DFT results

atomic O adsorbed on dried amorphous SiO2, with strained, exposed Si and 1.4 free OH per nm², areal density of adsorbates: 0.69 nm⁻² by rev-vdW-DF2//r²SCAN+rVV10 (remark: the same calculation in r2SCAN+rVV10 missed its lab check; one small patch, and a learned potential made the glass; the surface is metastable, as it has a lower form; a bond of the surface opens) => adsorbate binding energy E_b (more negative = stronger binding) -2.77 eV, adsorption energy referenced to half a gas-phase O2 molecule 0.31 eV